## BaCaZn, film, in (110) orientation,, ~11 Å thick
GGA-PBEsol results
theoretical energy band gap: 0.00 eV

## Ga3PAs2, film, in (010) orientation,, thickness ≈ 10 Å, indexed as {10-10} in the underlying hexagonal cell
TASK results
ionization potential: 5.09 eV

## ScMoCr4 (F-43m), Co substituting for Cr, 6.25% Co
GGA-PBEsol results
mean density of states in a window of roughly ±0.4 eV centred on EF: 0.952 states/eV per atom

## HfBiTe (R-3m)
rev-vdW-DF2 results
enthalpy of formation: -0.40 eV/atom

## YRuAl11 (C2/m, monoclinic), Y-site Sc (Sc_Y), substituted fraction x = 1/4
r²SCAN results
mean density of states in a window of roughly ±0.4 eV centred on EF: 0.398 states/eV per atom

## CaZr5N6, film, in (010) orientation,, t_film ≈ 15 Å, surface ∥ parent {110}_cubic, outermost N → As
HSE results
mean density of states in a window of roughly ±0.2 eV centred on EF: 0.305 states/eV per atom

## B4CO4 (I-4, tetragonal)
GGA-PBEsol results
orientationally averaged effective hole mass (harmonic average): 1.737 mₑ
polycrystalline shear modulus in the Voigt-Reuss-Hill approximation: 222.0 GPa
E_VRH: 517.6 GPa
C11: 493.2 GPa
C12: 159.1 GPa

## Cs2AsTe3 (P2_1/c, monoclinic)
GW (G₀W₀@r2SCAN) results
theoretical largest eigenvalue gap in the neighborhood of the Fermi level: 1.922 eV
theoretical HOMO-LUMO gap: 1.922 eV